{"compound": "La4Pd2Ag5", "space_group": "P2/m", "method": "r²SCAN", "La-5d N(EF) per eV per La atom": 1.13, "La-4f N(EF) per eV per La atom": 0.11, "Pd-4d N(EF) per eV per Pd atom": 0.12, "Ag-4d N(EF) per eV per Ag atom": 0.046}
{"compound": "Ba2H2Se", "space_group": "P-3m1", "method": "r2SCAN+rVV10", "calculated lowest direct bandgap [eV]": 2.57}
{"compound": "Ta5NbW6", "space_group": "Immm", "method": "r²SCAN", "400–700 nm absorption cross section per volume of a sphere in water in the small-particle limit [μm²/μm³]": 14, "700–1350 nm absorption cross section per volume of a sphere in water in the small-particle limit [μm²/μm³]": 4.5}
{"compound": "Sc(OH)I2·5H2O", "space_group": "P-1", "method": "r2SCAN+rVV10", "mean Bader atomic volume of scandium [Å³]": 8.5, "mean Bader atomic volume of oxygen [Å³]": 17.7, "mean Bader atomic volume of hydrogen [Å³]": 2.4, "mean Bader atomic volume of iodine [Å³]": 52.8}
{"compound": "Li2SrGeO4", "space_group": "P3121", "method": "r²SCAN", "unsigned quadrupole coupling constant (QCC) of Sr [MHz]": 45.9, "highest ν_NQR(Sr) [MHz]": 7.05, "Vzz at the Ge nucleus [×10²¹ V/m²]": 3.09, "germanium electric field gradient (EFG) asymmetry parameter": 0.50, "unsigned quadrupole coupling constant (QCC) of Ge [MHz]": 14.6, "highest ν_NQR(Ge) [MHz]": 2.39}
{"compound": "K2Pd3ThS6", "space_group": "Fmmm", "method": "r2SCAN+rVV10", "mean atoms-in-molecules (AIM) charge on K [e]": 0.86, "mean atoms-in-molecules (AIM) charge on Pd [e]": 0.26, "mean atoms-in-molecules (AIM) charge on Th [e]": 2.29, "mean atoms-in-molecules (AIM) charge on S [e]": -0.80}
{"compound": "C12H14Br2I4N2Pb", "space_group": "P21/c", "method": "r2SCAN+rVV10", "hole effective mass along the c axis [mₑ]": 0.50, "hole eff. mass (b direction) [mₑ]": 0.53}
{"compound": "Sn2AsTe", "space_group": "P-3m1", "method": "r2SCAN+rVV10", "calculated energy gap including spin-orbit interaction [eV]": 0.00}
{"compound": "K3Cu2F7", "space_group": "I4/mmm", "method": "r2SCAN+U", "E_form [eV/atom]": -2.5}
{"compound": "CaPH", "space_group": "P21/m", "method": "r2SCAN with spin–orbit coupling", "valence-band spin splitting [meV]": 0.00, "linear-in-k valence-band spin-splitting parameter [eV Å]": 0.00, "CB spin splitting [meV]": 0.00, "conduction-band spin-splitting coefficient α [eV Å]": 0.00}
{"compound": "Ag5AuTe6", "space_group": "C2/m", "method": "r2SCAN+rVV10", "interband contribution to ε2 at 3 eV": 6.2, "interband contribution to ε2 at 5 eV": 6.3}
{"compound": "Zr7O8N4", "space_group": "P-1", "method": "r²SCAN", "mean atoms-in-molecules (AIM) charge on Zr [e]": 2.56, "mean atoms-in-molecules (AIM) charge on O [e]": -1.38, "mean atoms-in-molecules (AIM) charge on N [e]": -1.73}
{"compound": "quadruple perovskite SrCu3Ru4O12", "method": "r²SCAN", "mean atoms-in-molecules (AIM) charge on Sr [e]": 1.61, "mean atoms-in-molecules (AIM) charge on Cu [e]": 1.22, "mean atoms-in-molecules (AIM) charge on Ru [e]": 1.80, "mean atoms-in-molecules (AIM) charge on O [e]": -1.04}
{"compound": "Ca6Zn16N", "space_group": "Im-3m", "method": "r²SCAN", "free-carrier plasma frequency [eV]": 3.64, "Fermi velocity vF (rms) [×10⁵ m/s]": 3.84, "ρλ [×10⁻¹⁶ Ω m²]": 16.5}
{"compound": "Sc3Ga2", "space_group": "I4/mcm", "method": "r²SCAN", "unscreened Drude plasma frequency ħω_p [eV]": 1.28, "minimum unscreened plasma energy over polarizations [eV]": 0.90, "energy of the lowest plasmon mode [eV]": 14.11, "LSPR quality factor −ε′/ε″ (λ = 633 nm)": 0.15, "solar-weighted absorptance of an optically thick sample [%]": 45, "visible transmittance T_vis at a film thickness of 10 nm [%]": 29}
{"compound": "TiMoRe", "space_group": "Cmcm", "method": "r²SCAN", "mean atoms-in-molecules (AIM) charge on Ti [e]": 1.35, "mean atoms-in-molecules (AIM) charge on Mo [e]": -0.02, "mean atoms-in-molecules (AIM) charge on Re [e]": -1.33}
{"compound": "ordered SrMg2Ga1.5Al0.5", "space_group": "P-4m2", "method": "r²SCAN", "interband contribution to ε2 at 3 eV": 15, "interband contribution to ε2 at 5 eV": 3.2}
{"compound": "Ag2AsPS4", "space_group": "P1", "method": "r2SCAN+rVV10", "Ag 4d orbital occupancy per atom": 9.8, "occupied Ag 4d band center relative to the valence band maximum [eV]": -3.37, "As 4s orbital occupancy per atom": 1.8, "occupied As 4s band center relative to the valence band maximum [eV]": -10.45, "As 4p orbital occupancy per atom": 2.7, "P 3p orbital occupancy per atom": 2.9}
{"compound": "Ti4Rh3", "space_group": "R-3", "method": "r²SCAN", "mean Bader atomic volume of titanium [Å³]": 10.4, "mean Bader atomic volume of rhodium [Å³]": 20.7}
{"compound": "Ti2Mn2CoIrGe2", "space_group": "P-4m2", "method": "r²SCAN", "Vzz at the Ti nucleus [×10²¹ V/m²]": 1.61, "titanium electric field gradient (EFG) asymmetry parameter": 0.85, "unsigned quadrupole coupling constant (QCC) of Ti [MHz]": 9.60, "highest ν_NQR(Ti) [MHz]": 1.90, "Vzz at the Co nucleus [×10²¹ V/m²]": -0.39, "cobalt electric field gradient (EFG) asymmetry parameter": 0.00}
{"compound": "MnRh2As", "space_group": "Immm", "method": "r²SCAN", "mean interband ε″ (800–2500 nm)": 24}
{"compound": "AuSn", "space_group": "Fm-3m", "method": "r²SCAN", "reflectance at 450 nm [%]": 86, "reflectance at 550 nm [%]": 85, "reflectance at 633 nm [%]": 77, "reflectance at 650 nm [%]": 77}
{"compound": "Ti3NbFe8", "space_group": "R3m", "method": "r²SCAN", "Ti 3d orbital occupancy per atom": 2.9, "occupied Ti 3d band centre relative to EF [eV]": -2.10, "Nb 4d orbital occupancy per atom": 4.4, "occupied Nb 4d band centre relative to EF [eV]": -2.66, "Fe 3d orbital occupancy per atom": 6.8, "occupied Fe 3d band centre relative to EF [eV]": -2.73}
{"compound": "Sc2Co3Pd", "space_group": "P63/mmc", "method": "r²SCAN", "cell volume per atom [Å3/atom]": 15}